Sn7Ir5 (I4mm) (uniaxial strain ε = -1.5% along [001]) was studied in DFT-PBE (remark: doubtful), where its average DOS within approximately ±0.4 eV of the Fermi level equals 0.370 states/eV per atom.
ordered Ta0.75Nb0.25C (Cmmm) (uniaxial strain ε = -3% along [001]) was studied in PET-OMat-S (machine-learned potential), where its V/N equals 11.1 Å3/atom.